Calculated properties

crystal	space group	functional	remark	formation energy [eV/atom]	expt.
SbTaBi$_2$F$_2$	#187	optB88-vdW	-	-0.74	-
Hf$_4$ZnPbC$_2$	#187	GGA-PBEsol	doubtful: it includes the strain energy of another functional's geometry	-0.65	-
CdS	#194	r²SCAN	-	-0.67	CdS (α (hexagonal), P63mc): formation enthalpy -162 kJ/mol, or -0.84 eV/atom (298 K)
cubic Li$_3$Bi	#225	PET-OMat-S (machine-learned potential)	-	-0.53	formation enthalpy -230 kJ/mol